First-principles data

With LDA+U, we obtain for Mg3Zn2Se5 [I-4m2] (+3% uniaxial strain along [110], other dimensions held) an energy relative to the unstrained cell of 4.538 meV/atom and a uniaxial stress, positive in tension of 2.163 GPa.

With r2SCAN, we obtain for tetragonal Rb$_{2}$TeO$_{2}$F$_{4}$ [No. 87] (uniaxially strained by -2.4% along [001], zero transverse strain) an energy relative to the unstrained cell of 0.628 meV/atom and a uniaxial stress, positive in tension of -0.424 GPa.

With PET-OMat-S (machine-learned potential), we obtain for monoclinic GeSi$_{2}$C$_{3}$ [No. 8] (under biaxial strain of +1% in the (001) plane) an energy relative to the unstrained cell of 3.112 meV/atom and a mean in-plane stress, positive in tension of 4.166 GPa.

Calculations on WSnO4 [Pnna] (+1.5% biaxial strain in the (100) plane) with r2SCAN yield an energy relative to the unstrained cell of 3.486 meV/atom and a mean in-plane stress, positive in tension of 2.691 GPa.

With PBEsol, we obtain for 2H-zinc monosulfide (sheared by +0.75% between the [0001] and [1$\bar{1}$00] axes) an energy relative to the unstrained cell of 0.099 meV/atom and a shear stress of 0.214 GPa.

Calculations on cubic MgZn$_{3}$S$_{4}$ [No. 215] (under biaxial strain of -4.5% in the (001) plane) with OFR2 yield an energy relative to the unstrained cell of 22.70 meV/atom and a mean in-plane stress, positive in tension of -4.155 GPa.

Calculations on tetragonal RaAuSeF [No. 129] (under biaxial strain of -1% in the (110) plane) with r2SCAN yield an energy relative to the unstrained cell of 0.716 meV/atom and a mean in-plane stress, positive in tension of -0.496 GPa.

With GFN1-xTB (tight binding), we obtain for SiSn [Pmma] (+3.6% biaxial strain in the (001) plane) an energy relative to the unstrained cell of 16.18 meV/atom and a mean in-plane stress, positive in tension of 2.607 GPa.

Calculations on monoclinic Li$_{2}$Ba$_{2}$ZrS$_{5}$ [No. 12] (under biaxial strain of +1% in the (001) plane, other dimensions fixed) with PBEsol yield an energy relative to the unstrained cell of 1.795 meV/atom and a mean in-plane stress, positive in tension of 1.246 GPa.

Calculations on monoclinic La$_{4}$S$_{2}$TeSeH$_{4}$ [No. 12] (under biaxial strain of +2.4% in the (001) plane, other dimensions fixed) with PET-MAD-S 1.6 (machine-learned potential) yield an energy relative to the unstrained cell of 11.70 meV/atom and a mean in-plane stress, positive in tension of 3.676 GPa.

With TM, we obtain for monoclinic ScAg$_{3}$As$_{2}$O$_{8}$ [No. 12] (uniaxially strained by +3% along [010], zero transverse strain) an energy relative to the unstrained cell of 4.882 meV/atom and a uniaxial stress, positive in tension of 4.268 GPa.

Calculations on rhombohedral CdAlSbSe [No. 160] (under biaxial strain of -3% in the (0001) plane, other dimensions fixed) with PBEsol+D3(BJ) yield an energy relative to the unstrained cell of 22.72 meV/atom and a mean in-plane stress, positive in tension of -4.524 GPa.